crystal & space group & system & theory & result & expt. \\
\hline
2H-gallium phosphide & - & at 0.5 GPa & PBEsol & lowest optical phonon frequency at Γ (imaginary shown as negative) 72.90 1/cm; mean electronic dielectric constant ε∞ 10.34; long-wavelength index of refraction (isotropic average) 3.215 & GaP (F-43m) at ambient pressure: electronic permittivity 9.1 (300 K); GaP (sphalerite, F-43m) at ambient pressure: refractive index 3.37 \\
CsKRb₂S₂ & P4̄m2 & - & PBEsol & lowest optical phonon frequency at Γ (imaginary shown as negative) 46.05 1/cm; mean electronic dielectric constant ε∞ 3.351; long-wavelength index of refraction (isotropic average) 1.831; double refraction (ne − no) 0.002 & - \\